First-principles data

SrRu2O6 [P-31m] (-1.5% biaxial strain in the (0001) plane) was studied in HSE06, where its energy relative to the unstrained cell equals 5.563 meV/atom and its mean in-plane stress, positive in tension equals -4.108 GPa.
Within PBEsol, Ag3NbS2TeSe [Cm] (+2% biaxial strain in the (001) plane, other dimensions held) is found to have an energy relative to the unstrained cell of 4.728 meV/atom and a mean in-plane stress, positive in tension of 1.305 GPa.